At the WC level, the Ti-V-Co-Sn compound Ti₃VCo₈Sn₄ (Pm3̄m) (remark: doubtful: it includes the strain energy of another functional's geometry) shows an excess enthalpy over a mechanical mixture of Fm3̄m VCo₂Sn and Fm3̄m TiCo₂Sn of -1.438 meV per atom.